SnTi3Sc2Na2O12 (space group R3) was studied in MACE-MPA-0 (machine-learned potential), where its Debye temperature (elastic) equals 557.3 K. Zr3Mg (space group R-3m) was studied in DFT-PBEsol, where its Debye temperature (elastic) equals 273.2 K. Within PET-OMat-S (machine-learned potential), Fe3MgO5 (space group Cmcm) (remark: not the ground state) is found to have a Debye temperature (elastic) of 518.0 K. AlHgCdCuSe4 (space group I-4) was studied in DFT-PBEsol, where its Debye temperature (elastic) equals 211.9 K. Mo5Sc (space group Cmmm) was studied in DFT-PBEsol, where its Debye temperature (elastic) equals 434.8 K. Zn2Ca3Sr4 (space group C2/m) was studied in DFT-PBEsol, where its Debye temperature (elastic) equals 125.6 K. Within rigid-ion Morse (force field), ordered Ba0.25Sr0.5Ca0.25O (space group P4/mmm) is found to have a Debye temperature (elastic) of 361.9 K. Within PET-OMat-S (machine-learned potential), Cu3Co7 (space group Amm2) is found to have a Debye temperature (elastic) of 428.6 K.